DFT results

r²SCAN predicts that hexagonal In11Sn in P6/mmm has an average atomic basin volume of indium from Bader analysis of 26.3 Å3 and an average atomic basin volume of tin from Bader analysis of 29.6 Å3. r²SCAN gives Mn2GaC in R-3m a mean Mn spin moment together with the spin it induces in its surroundings of 2.39 μB.